formula & space group & functional & result \\
\hline
Engel's salt (KMgH$_{9}$C$_{2}$O$_{10}$) & - & r2SCAN & absolute value of eQV_zz/h at the magnesium nucleus 1.57 MHz; highest pure quadrupole resonance frequency of magnesium 0.464 MHz; V$_{zz}$(C) 2.92 ×10²¹ V/m²; asymmetry parameter of the electric field gradient at C 0.37 \\
C$_{10}$H$_{11}$CrNO$_{2}$ & P2$_{1}$/m & r²SCAN+rVV10 & absolute value of eQV_zz/h at the chromium nucleus 10.6 MHz; highest pure quadrupole resonance frequency of chromium 5.46 MHz; V$_{zz}$(O) -1.70 ×10²¹ V/m²; asymmetry parameter of the electric field gradient at O 0.13; absolute value of eQV_zz/h at the oxygen nucleus 1.05 MHz; highest pure quadrupole resonance frequency of oxygen 0.314 MHz \\